Q: What does ωB97M-V/C-PCM//B3LYP-D4 give for Zr–N bond breaking by HF(aq) aided by H$_{3}$O⁺(aq) at an oxidized zirconium nitride surface (cluster model: ZrF$_{3}$-NHZr(OH)$_{3}$) (3 more waters included explicitly, 1 mol dm⁻³ etchant with its components already associated, metal first takes up the new ligand) (remark: this method missed its lab check; includes the metal's uptake of water; the metal may hold too few waters; forms with a further bridge, which can be much lower, were left out)?
A: The Gibbs energy of the reactant complex relative to the separated reactants (25 °C) is -231.0 kJ/mol, the Gibbs energy of the first transition state relative to the separated reactants (Zr-F forms, 25 °C) is -208.6 kJ/mol, the Gibbs energy of the intermediate relative to the separated reactants (with the bond whole and a new group other than water on the metal, 25 °C) is -277.7 kJ/mol, the Gibbs energy of the second transition state relative to the separated reactants (Zr-N breaks and H transfer, 25 °C) is -211.4 kJ/mol and the Gibbs energy of the product complex relative to the separated reactants (25 °C) is -312.8 kJ/mol.

Task: estimate the r2SCAN-D4/SMD//B3LYP-D4 result for the aqueous cleavage of the In-O bond of In(OH)2(H2O)-OGa(OH)2(H2O) (a cluster model of an oxide of In, Ga, Zn or Sn, such as IGZO or ITO) by HF with H3O⁺ (3 more waters included explicitly, 1 mol dm⁻³ etchant with its components already associated, metal first takes up the new ligand) (remark: this method missed its lab check; includes the metal's uptake of water; the metal may hold too few waters; forms with a further bridge, which can be much lower, were left out).
Answer: Gibbs energy of the reactant complex relative to the separated reactants (25 °C) -117.6 kJ/mol, Gibbs energy of the first transition state relative to the separated reactants (In-F forms, 25 °C) -87.3 kJ/mol, Gibbs energy of the intermediate relative to the separated reactants (with the bond whole and a new group other than water on the metal, 25 °C) -126.5 kJ/mol, Gibbs energy of the second transition state relative to the separated reactants (In-O breaks, 25 °C) -76.4 kJ/mol and Gibbs energy of the product complex relative to the separated reactants (25 °C) -118.1 kJ/mol

Q: What does r2SCAN-D4/SMD//B3LYP-D4 give for the aqueous cleavage of the Si-Si bond of SiH3-SiH3 (a cluster model of silicon) by water (helped by H3PO4) (with 3 extra water molecules treated explicitly, 1 mol L⁻¹ etchant, direct pathway involving no adduct) (remark: this method missed its lab check)?
A: The Gibbs energy of the reactant complex relative to the separated reactants (25 °C) is 27.3 kJ/mol, the Gibbs energy of the first transition state relative to the separated reactants (Si-O forms, Si-Si breaks and H transfer, 25 °C) is 138.4 kJ/mol, the Gibbs energy of the intermediate relative to the separated reactants (with the bond broken and a new group on the center, 25 °C) is 118.2 kJ/mol, the Gibbs energy of the second transition state relative to the separated reactants (3 H transfers, 25 °C) is 128.8 kJ/mol and the Gibbs energy of the product complex relative to the separated reactants (25 °C) is -42.6 kJ/mol.

Q: What does ωB97M-V/C-PCM//B3LYP-D4 give for the oxidation by aqueous Cl$_{2}$ of the Si–Si bond in silicon modeled as a Si(OH)$_{3}$–SiH$_{3}$ cluster (3 additional explicit water molecules, 1 M etchant, single-step oxidation) (remark: this method missed its lab check)?
A: The Gibbs energy of the reactant complex relative to the separated reactants (25 °C) is 16.6 kJ/mol, the Gibbs energy of the transition state relative to the separated reactants (2 Si-Cl bonds form, Si-Si breaks and Cl-Cl breaks, 25 °C) is 85.1 kJ/mol and the Gibbs energy of the product complex relative to the separated reactants (25 °C) is -409.5 kJ/mol.

Q: What does PBE0-D3(BJ)/SMD//B3LYP-D4 give for aqueous-phase H$_{2}$F$_{3}$⁻ attack cleaving the B–O linkage of a B(OH)$_{2}$-OSi(OH)$_{3}$ cluster representing borosilicate glass (3 extra explicit H2O, [etchant] = 1 M, associative pathway) (remark: this method missed its lab check)?
A: The Gibbs energy of the reactant complex relative to the separated reactants (25 °C) is 2.4 kJ/mol, the Gibbs energy of the first transition state relative to the separated reactants (B-F forms and H transfer, 25 °C) is 37.0 kJ/mol, the Gibbs energy of the first intermediate relative to the separated reactants (adduct, 25 °C) is 6.0 kJ/mol, the Gibbs energy of the second intermediate relative to the separated reactants (adduct, 25 °C) is 22.1 kJ/mol, the Gibbs energy of the third transition state relative to the separated reactants (B-O breaks, 25 °C) is 29.1 kJ/mol and the Gibbs energy of the product complex relative to the separated reactants (25 °C) is -9.4 kJ/mol.

Q: What does PBE0-D3(BJ)/SMD//B3LYP-D4 give for acid hydrolysis of the Ga–As bond in the GaAs cluster model Ga(OH)$_{2}$(H$_{2}$O)-AsH$_{2}$ by aqueous H$_{3}$O⁺ (1 further explicit water, etchant at 1 mol/L, hydrolysis) (remark: this method missed its lab check; includes the metal's uptake of water; the metal may hold too few waters; with so few waters the separated reactants lie too high, so the etchant seems too reactive)?
A: The Gibbs energy of the reactant complex relative to the separated reactants (25 °C) is -26.6 kJ/mol, the Gibbs energy of the first transition state relative to the separated reactants (H transfer, 25 °C) is 35.1 kJ/mol, the Gibbs energy of the intermediate relative to the separated reactants (with the bond whole and no new group other than water on the metal, 25 °C) is -4.9 kJ/mol and the Gibbs energy of the product complex relative to the separated reactants (25 °C) is 6.8 kJ/mol.

Task: estimate the r2SCAN-D4/SMD//B3LYP-D4 result for the aqueous cleavage of the Si-O bond of Si(CH2NH2)(OH)2-OSiH3 (a cluster model of a low-k film or a silane's monolayer) by OH⁻ (3 extra explicit H2O, [etchant] = 1 M, associative pathway) (remark: this method missed its lab check).
Answer: Gibbs energy of the reactant complex relative to the separated reactants (25 °C) -39.8 kJ/mol, Gibbs energy of the first transition state relative to the separated reactants (Si-O forms and H transfer, 25 °C) 21.1 kJ/mol, Gibbs energy of the intermediate relative to the separated reactants (adduct, 25 °C) -9.1 kJ/mol, Gibbs energy of the second transition state relative to the separated reactants (Si-O breaks, 25 °C) 7.7 kJ/mol and Gibbs energy of the product complex relative to the separated reactants (25 °C) -39.6 kJ/mol

Task: estimate the LC-ωPBE-D3(BJ)/SMD//B3LYP-D4 result for the wet-chemical oxidation of the Ge-Si bond in native-oxide-capped SiGe (Ge(OSiH$_{3}$)(SiH$_{3}$)$_{2}$-SiH$_{3}$ cluster) by aqueous PAA (peracetic acid) (3 additional explicit water molecules, 1 M etchant, stepwise oxidation) (remark: this method missed its lab check).
Answer: Gibbs energy of the reactant complex relative to the separated reactants (25 °C) 17.4 kJ/mol, Gibbs energy of the first transition state relative to the separated reactants (Si-O forms and H transfer, 25 °C) 85.1 kJ/mol, Gibbs energy of the intermediate relative to the separated reactants (with the bond whole, 25 °C) 76.8 kJ/mol, Gibbs energy of the second transition state relative to the separated reactants (Ge-O forms, Ge-Si breaks, O-O breaks and H transfer, 25 °C) 100.8 kJ/mol and Gibbs energy of the product complex relative to the separated reactants (25 °C) -424.8 kJ/mol

Task: estimate the ωB97M-V/C-PCM//B3LYP-D4 result for hydrolysis of Si(NH$_{2}$)$_{3}$–NHBH$_{2}$ (a cluster mimicking SiBN) at the Si–N bond promoted by H$_{3}$PO$_{4}$(aq) (3 further explicit waters, etchant at 1 mol/L) (remark: this method missed its lab check).
Answer: Gibbs energy of the reactant complex relative to the separated reactants (25 °C) 0.9 kJ/mol and Gibbs energy of the product complex relative to the separated reactants (25 °C) -75.2 kJ/mol

Q: What does ωB97M-V/C-PCM//B3LYP-D4 give for Si-Si bond scission (Si cluster model: Si(SiH$_{3}$)(OH)$_{2}$-SiH$_{3}$, etchant: 2 × HF, solvent: water) (3 additional explicit water molecules, 1 M preassociated etchant, associative pathway) (remark: this method missed its lab check)?
A: The Gibbs energy of the reactant complex relative to the separated reactants (25 °C) is 33.6 kJ/mol, the Gibbs energy of the first transition state relative to the separated reactants (Si-F forms and 3 H transfers, 25 °C) is 72.2 kJ/mol, the Gibbs energy of the intermediate relative to the separated reactants (adduct, 25 °C) is 51.7 kJ/mol, the Gibbs energy of the second transition state relative to the separated reactants (Si-Si breaks and 3 H transfers, 25 °C) is 85.1 kJ/mol and the Gibbs energy of the product complex relative to the separated reactants (25 °C) is -111.1 kJ/mol.

Task: estimate the ωB97M-V/C-PCM//B3LYP-D4 result for the reaction in which Cl$_{2}$ oxidises the Ge–Ge bond of the germanium model fragment Ge(GeH$_{3}$)(OH)$_{2}$-GeH$_{3}$ in an aqueous medium (3 additional explicit water molecules, 1 M etchant, single-step oxidation) (remark: this method missed its lab check).
Answer: Gibbs energy of the reactant complex relative to the separated reactants (25 °C) 18.8 kJ/mol, Gibbs energy of the transition state relative to the separated reactants (2 Ge-Cl bonds form, Ge-Ge breaks and Cl-Cl breaks, 25 °C) 94.7 kJ/mol and Gibbs energy of the product complex relative to the separated reactants (25 °C) -288.5 kJ/mol

Task: estimate the ωB97M-V/C-PCM//B3LYP-D4 result for the Si–O bond-breaking reaction in aqueous HF$_{2}$⁻ etching of strained SiO$_{2}$, modeled at Si(OH)$_{2}$-O in the ring cluster Si(OH)$_{2}$O(SiH$_{2}$O)$_{2}$ (3 extra explicit H2O, [etchant] = 1 M, associative pathway) (remark: this method missed its lab check).
Answer: Gibbs energy of the reactant complex relative to the separated reactants (25 °C) 14.0 kJ/mol, Gibbs energy of the first transition state relative to the separated reactants (Si-F forms, 25 °C) 40.8 kJ/mol, Gibbs energy of the intermediate relative to the separated reactants (adduct, 25 °C) 31.4 kJ/mol, Gibbs energy of the second transition state relative to the separated reactants (Si-O breaks and H transfer, 25 °C) 36.0 kJ/mol and Gibbs energy of the product complex relative to the separated reactants (25 °C) -6.3 kJ/mol